Calculated properties

Formula; Space group; System; Theory; Result
tetragonal Cu2La2O5; P42/m, tetragonal; -; r2SCAN+U; "rigidity modulus 53 GPa; E-modulus 141 GPa"
tetragonal O9Pb2Re2; I-4, tetragonal; -; r2SCAN meta-GGA; "rigidity modulus 5 GPa; E-modulus 12 GPa"
tetragonal gold(I) iodide; P42/ncm, tetragonal; -; r2SCAN meta-GGA; magnetic moment per atom 0.0 μ_B/atom
AcAs; Fm-3m; temperature: 300; r2SCAN meta-GGA; lattice thermal conductivity along the c axis at room temperature (BTE, r2SCAN) 10.05 W/m-K
orthorhombic ordered Cd0.5Zn0.5Sb; Pca21, orthorhombic; -; r2SCAN+rVV10; mean atomic volume 26 A^3/atom
NaMgPdAgSb2; Pmm2; -; r2SCAN+rVV10, from the optical spectrum; plasma frequency of the conduction electrons 5.09 eV
orthorhombic GeO6Si2; P212121, orthorhombic; -; HSE06 hybrid DFT; calculated energy gap 6.6 eV
ZrTi3; Pmmn; (111) surface; r2SCAN meta-GGA; work function Φ 3.6 eV